According to r2SCAN meta-GGA, He migration by the interstitial mechanism in Mo3Si [Pm-3n] (at the highest saddle for diffusion in three dimensions, He next to 3 Mo and 1 Si) has a nearest He–Mo separation of 1.82 angstrom, a nearest He–Si separation of 2.04 angstrom, a distance between the He atom and the closest Mo site of the perfect lattice of 1.61 angstrom and a helium hopping distance of 1.33 angstrom.